Formula & Functional & Remark & Result \\
\hline
the gas-phase dissociative electron attachment e⁻ + Ge(NMe2)2 → Ge(NMe2)⁻ + NMe2 & PBE0-D3(BJ)//ωB97X-D3(BJ) & not checked against measurements; a ground state's spin is unsure & thermodynamic energy threshold E_thr at 0 K 2.38 eV \\
gas-phase reaction Te(CF3)Cl → TeCl + CF3 & r2SCAN-D4//PBE0-D3(BJ) & spin-orbit coupling is treated only roughly & bond dissociation enthalpy at 298 K 185.9 kJ/mol \\